GdGa6 [P4/nbm] by r2SCAN, with faces that a learned potential relaxed and DFT didn't => 5 nm particle formation energy from slabs optimized with a machine learning potential rather than DFT -0.187 eV/atom
NaRh4As3 [P4/mmm], (001)-oriented surface by r2SCAN => surface energy 0.50 J m⁻²